First-principles data

We ran r2SCAN on tetragonal ordered Sr₁.₅Ca₀.₅Zn (P4mm) and found that its density of states at the Fermi energy is 0.50 per eV per atom and its bare electronic specific heat coefficient γ is 3.54 mJ/(mol K²).